{"compound": "pair of carbon atoms replacing neighboring sulfur atoms on opposite faces of a free-standing 2H-phase MoS2 monolayer", "method": "r2SCAN+rVV10", "remark": "such values missed their lab check", "(−/2−) level relative to the valence band maximum [eV]": 1.96, "(−/2−) level's depth below the conduction band minimum [eV]": -0.20, "ε(-1/-2) vs. vacuum [eV]": -4.20}
{"compound": "alpha-quartz SiO2", "system": "F-H pair (F_O–H_i), net magnetization 0 μB (q = +2), 1 μB (q = +1), metastable geometry for q = +1", "method": "hybrid DFT (HSE06)", "remark": "one charge is never the lowest (negative U); the pair isn't bound at some charges", "(2+/+) level relative to the valence band maximum [eV]": 4.84, "(2+/+) level's depth below the conduction band minimum [eV]": 2.99}
{"compound": "BN", "space_group": "F-43m", "system": "interstitial B, net spin 0 μB at charge +1 and 1 μB at charge 0, in a metastable form at charge +1", "method": "HISS", "remark": "this method missed its lab check", "(+/0) level relative to the valence band maximum [eV]": 3.25, "(+/0) level's depth below the conduction band minimum [eV]": 3.40}
{"compound": "alpha-Al2O3", "space_group": "R-3c", "system": "interstitial Fe, net spin 2 μB at charge +4 and 1 μB at charge +3", "method": "hybrid DFT (HSE06)", "remark": "an unsure charge correction", "(4+/3+) level relative to the valence band maximum [eV]": 0.18, "(4+/3+) level's depth below the conduction band minimum [eV]": 7.94}
{"compound": "InGaZnO4", "space_group": "P2/m", "system": "Li on Zn's site next to N on O's site, with its cations ordered, on the O site with 2 Ga + 2 Zn neighbours at a mean 2.03 Å, net spin 1 μB at charge +3 and 2 μB at charge +2, in a metastable form at charge +3", "method": "HISS", "remark": "it has rearranged away from the named sites; one charge is never the lowest (negative U); this method missed its lab check", "(3+/2+) level relative to the valence band maximum [eV]": 0.37, "(3+/2+) level's depth below the conduction band minimum [eV]": 3.68}
{"compound": "MgAl2O4 spinel", "space_group": "Fd-3m", "system": "Pd on Al's site", "method": "hybrid DFT (HSE06)", "remark": "less sure for a partly filled d or f shell; the host's gap may be too narrow", "(2−/3−) level relative to the valence band maximum [eV]": 6.43, "(2−/3−) level's depth below the conduction band minimum [eV]": 0.75}
{"compound": "rutile GeO2", "system": "Al-Ga pair (AlGe–GaGe), lowest-energy configuration for each charge state", "method": "HSEsol", "remark": "not checked against measurements", "(0/−) level relative to the valence band maximum [eV]": 0.15, "shift per unit pressure of the (0/-1) defect level measured from the valence band edge, ET − EV [meV/GPa]": -5, "shift per unit pressure of the (0/-1) trap depth measured from the conduction band edge, EC − ET [meV/GPa]": 57}
{"compound": "Bi on Mo's site in free-standing monolayer 2H-MoSe2", "method": "hybrid DFT (HSE06)", "remark": "such values missed their lab check", "(−/2−) level relative to the valence band maximum [eV]": 2.06, "(−/2−) level's depth below the conduction band minimum [eV]": -0.08, "ε(-1/-2) vs. vacuum [eV]": -3.67}
{"compound": "hexagonal GaN", "system": "Fe-vacancy pair (FeGa–VGa), net magnetization 6 μB (q = -2), 5 μB (q = -3), metastable geometry for q = -3", "method": "HISS", "remark": "the spin is unsure; this method missed its lab check", "(2−/3−) level relative to the valence band maximum [eV]": 2.64, "(2−/3−) level's depth below the conduction band minimum [eV]": 1.42}
{"compound": "cubic BAs", "system": "Cu-on-B substitution, lowest-energy configuration for each charge state", "method": "DFT (r2SCAN)", "remark": "the spin is unsure; not checked against measurements", "(0/−) level relative to the valence band maximum [eV]": 0.28, "shift per unit pressure of the (0/-1) defect level measured from the valence band edge, ET − EV [meV/GPa]": -1, "shift per unit pressure of the (0/-1) trap depth measured from the conduction band edge, EC − ET [meV/GPa]": -6}
{"compound": "4H-SiC", "system": "P-Sc pair (PSi–ScSi), lowest-energy configuration for each charge state", "method": "DFT (r2SCAN)", "remark": "one charge would lose its carrier to a band; not checked against measurements", "(+/0) level relative to the valence band maximum [eV]": -0.06, "shift per unit pressure of the (+1/0) defect level measured from the valence band edge, ET − EV [meV/GPa]": 2, "shift per unit pressure of the (+1/0) trap depth measured from the conduction band edge, EC − ET [meV/GPa]": 0}
{"compound": "tetragonal TiPbO3", "system": "Li replacing Pb (LiPb)", "method": "HSE06 + a hydrogenic model with r2SCAN's band mass", "remark": "the host's gap is unsure; not checked against measurements", "(0/−) level relative to the valence band maximum [eV]": 0.00, "(0/−) level's depth below the conduction band minimum [eV]": 3.12}